formula & space group & method & density of states at the Fermi level [per eV per atom] \\
\hline
NiNTe & P2$_{1}$/c, monoclinic & r2SCAN+rVV10 & 0.46 \\